Simulation summary

tetragonal CaLa₂MgN (space group P4/mmm); r2SCAN+rVV10; K_0 55 GPa
rhombohedral BaSrIrGa (space group R3m); r2SCAN+rVV10; K_0 27 GPa